r²SCAN gives KGaSi₇Te₁₂ [#1] (temperature: 300) a lattice thermal conductivity along [001] at 300 K obtained by solving the BTE with r2SCAN force constants of 0.32 W m⁻¹ K⁻¹. r²SCAN gives Ta₂MoFe [#225] a largest atomic magnetic moment of 1.33 Bohr magnetons, a net magnetization of 0.00 T, an unsigned degree of spin polarisation at EF of 0.00 % and an E(lowest non-FM order) − E(FM) of -67 meV per magnetic atom. r2SCAN+rVV10 predicts that Cs2Pt [P63/mmc] (no spin) has a volume of 36 A^3/atom. optB86b-vdW gives PbSnC₄N₂H₁₆I₄Br₂ [#1] a formation energy per atom of -0.4 eV/atom.